Crystal, Space group, Case, Functional, Remark, Result
InNbS2, P-6m2, "(0001) surface, ending in half a plane of In over S", DFT-r2SCAN, -, work function 3.79 eV
manganese boride MnB, Cmcm, "(010) face, Mn termination above B", DFT-r2SCAN, -, surface energy 2.29 J/m²
alpha-Al2O3, -, pair made of substitutional Mg on the Al site and substitutional Si on the Al site, DFT-r2SCAN, some electrons of Mg_Al–Si_Al(-4) may be the host's own, metastable transition level above valence band (-3/-4) 7.42 eV
indium aluminum arsenide InAl3As4, P-43m, substitutional Mg on the Al site, r²SCAN with HSE06 band edges, -, unpaired electrons (charge 0) 1; unpaired electrons (charge -1) 0.00